DFT results

- amorphous In-Ga-Zn oxide (In:Ga:Zn = 2:1:2), O atom (bonded to 2 In and 1 Zn; to 2 In and 2 Zn without the defect; 3.62 Å from the defect) at an O vacancy holding two H (charge +2; as one H on metal and a hydroxyl; the missing O was bonded to 1 In, 1 Ga and 2 Zn; nearest metals Zn at 1.8 Å, Zn at 2.0 Å, Ga at 2.2 Å, In at 2.9 Å and Zn at 3.3 Å): HSE06 on r²SCAN geometries (remark: such values missed their lab check; a learned potential made the glass) quadrupole coupling C_Q of ¹⁷O 4.89 MHz
- rhombohedral Al₂O₃ (R3̄c, #167), corundum-type structure, in biaxial tension in (10-10), equal strains in the plane, free along its normal: r²SCAN mean in-plane true stress (at 0.8% biaxial strain) 4.22 GPa, mean in-plane true stress (at 2% biaxial strain) 10.2 GPa, mean in-plane true stress (at 4% biaxial strain) 18.9 GPa, mean in-plane true stress (at 6% biaxial strain) 26.1 GPa, mean in-plane true stress (at 8% biaxial strain) 31.8 GPa
- amorphous InGaZnO₄, O atom (neighbours Ga at 1.82 Å (which has 4 O), Ga at 1.86 Å (4 O), In at 2.06 Å (6 O)), defect-free, quenched sample 3, 1 eV broadening, energy scale calibrated to ZnO's measured peak: r²SCAN with half a core hole (remark: such values missed their lab check; a learned potential made the glass) onset of the O K-edge absorption (where the cross-section reaches 0.25 Mb) 532.55 eV, centroid of the O K-edge absorption (over 528 to 548 eV) 539.48 eV, peak energy of the O K-edge absorption (1st of 3 peaks) 534.8 eV, peak energy of the O K-edge absorption (2nd of 3 peaks) 539.6 eV, peak energy of the O K-edge absorption (3rd of 3 peaks) 545.7 eV
- bare monoclinic ZrO2(-111), surface O atom (bonded to 2 Zr, and to Si of the adsorbate; 0.1 Å above the adsorbate-free surface's top heavy atom) beside reacted SiHCl3 (split into Cl2HSi (on O and Zr) and Cl (on Zr)), coverage 0.75 per nm²: PBEsol ΔSCF on r²SCAN+rVV10 geometries (remark: its lab check passed, but had no case like this; other products may be lower) core-level O 1s binding energy (from the vacuum level of the adsorbate-free surface, calibrated to one measured line) 536.73 eV, core-level O 1s binding-energy shift (relative to the substrate's own line) 1.39 eV
- surface reaction CH₂C(O)CH₂O* + O* ⟶ CH₂C(O)CHO* + OH* on the Cu(111) slab: rev-vdW-DF2 (remark: this method missed its lab check) activation barrier from the separately adsorbed reactants 1.12 eV
- the gas-phase dissociative ionization e⁻ + SbCl2(NCO) → SbCl(NCO) + Cl⁺ + 2 e⁻: ωB97M-V//ωB97X-D3(BJ) (remark: not checked against measurements) thermochemical threshold energy at 0 K 16.36 eV
- O vacancy with added 2 H near the interface of amorphous Al2O3 on β-Ga2O3(-201), 1.1 Å into the β-Ga2O3 from interface 1: r²SCAN (remark: one site in one model; shallow levels aren't counted; the passivant doesn't stay bonded at the defect; includes a wider rearrangement of the stack) stable charge with the Fermi level at the VBM of β-Ga2O3 4 e, stable charge with the Fermi level at the CBM of β-Ga2O3 2 e
- Al3Sc (Pm-3m), free-standing 3.06 nm thick (100) film, 15 atomic layers, both faces Al-terminated, 300 K, current along [010]: PBEsol on rescaled r²SCAN geometries (remark: not checked against measurements) ballistic conductance per width (Fermi level shifted by -0.2 eV) 21.0 G₀/nm, ballistic conductance per width (Fermi level shifted by -0.1 eV) 20.7 G₀/nm, ballistic conductance per width (Fermi level shifted by +0.1 eV) 19.6 G₀/nm, ballistic conductance per width (Fermi level shifted by +0.2 eV) 19.4 G₀/nm
- amorphous In₂O₃, O atom (neighbours In at 2.02 Å (which has 5 O), In at 2.15 Å (6 O), In at 2.17 Å (5 O)), defect-free, quenched sample 2, 1 eV broadening, energy scale calibrated to ZnO's measured peak: r²SCAN with a full core hole (remark: such values missed their lab check; a learned potential made the glass) onset of the O K-edge absorption (where the cross-section reaches 0.25 Mb) 531.20 eV, centroid of the O K-edge absorption (over 528 to 548 eV) 538.15 eV, peak energy of the O K-edge absorption (1st of 3 peaks) 533.4 eV, peak energy of the O K-edge absorption (2nd of 3 peaks) 537.4 eV, peak energy of the O K-edge absorption (3rd of 3 peaks) 539.8 eV
- gas-phase dissociation Ru(allyl)(CO)2⁺ → Ru(allyl)(CO)⁺ + CO: ωB97M-V//ωB97X-D3(BJ) (remark: not checked against measurements) dissociation energy at 0 K 1.64 eV
- amorphous In-Ga-Zn oxide (In:Ga:Zn = 5:1:3), O atom (bonded to 2 In and 1 Zn; to 1 In and 2 Zn without the defect; 3.42 Å from the defect) at interstitial H (charge -1; as a hydroxyl; nearest metals Zn at 2.6 Å, In at 2.6 Å, Zn at 3.0 Å, In at 3.0 Å and In at 3.2 Å): LAK on r²SCAN geometries (remark: such values missed their lab check; a learned potential made the glass; it may ionize in a larger cell; metals trap two of the electrons, and in HSE06 such forms are almost never as stable as charge +1; includes a lasting rearrangement of the glass) quadrupole coupling C_Q of ¹⁷O 3.96 MHz
- gaseous ZrH2F⁺, singlet, cation of: fluorodihydridozirconium: ωB97X-D3(BJ) Hirshfeld charge on the Zr atom 1.34 e, Hirshfeld charge on each H atom -0.10 e, Hirshfeld charge on the F atom -0.15 e